Calculated properties

Within DFT (PBEsol), SrCaMoWO8 [I-4] (remark: doubtful: it includes the strain energy of another functional's geometry) is found to have an E_f of -2.66 eV per atom.
Within DFT (PBE), a neutral oxygen-site vacancy (site 3 of 6) in Ba3HfO9Ti2 [#25] (supercell size: 30 atoms) (remark: doubtful: the moment doesn't fit the electron count, so bands are partly filled on this k-mesh) is found to have a total spin moment ms of the cell of 1.668 Bohr magnetons and a largest local magnetic moment (spin contribution) of 0.293 Bohr magnetons.
Within DFT (PBE), a GeO4Si(100) slab [#4] (thickness t = 4.4 Å) is found to have a surface energy σ of 0.45 J/m².
an AgIn3Ni(11-20) slab [#156] (thickness t = 9.3 Å) was studied in DFT-LDA (remark: doubtful: it includes the strain energy of another functional's geometry), where its surface energy σ equals 0.94 J/m².
a SeTeZn2(11-20) slab [#156] (thickness t = 6.3 Å) was studied in DFT (PBE), where its CBM depth below vacuum equals 3.60 eV.
A neutral gallium-site vacancy in AlAs2Ga [#10] (32-site supercell, all Δμ = 0 relative to the elemental phases) was studied in DFT (PBEsol), where its ΔEf equals 2.31 eV.
C5NbTa4 [#12] was studied in DFT (PBE), where its DOS within ~0.4 eV of EF equals 0.316 states/eV per atom.
In experiments on bulk GaP (zincblende, F-43m), the smallest direct gap is 2.8 eV (Γ15v to Γ1c). Within HSE06 hybrid DFT, the (110) surface of GaP (gallium monophosphide) (thickness t = 5.8 Å) is found to have a calculated minimum direct energy gap of 1.594 eV.
Within TPSS, neutral interstitial carbon in CGe7 [#156] (supercell size: 32 atoms) is found to have a DOS within ~0.4 eV of EF of 0.157 states/eV per atom.
a CMoN2Nb3(100) slab [#107] (thickness t = 4.4 Å) was studied in r2SCAN meta-GGA, where its surface energy σ equals 1.47 J/m².
The (110) surface of RhAl3 [P4/mmm] (4.0 Å film) was studied in DFT (PBE), where its WF equals 4.44 eV.
LiNa3O12V4 [#5] was studied in SCAN (remark: doubtful: it includes the strain energy of another functional's geometry), where its E_f equals -2.57 eV per atom.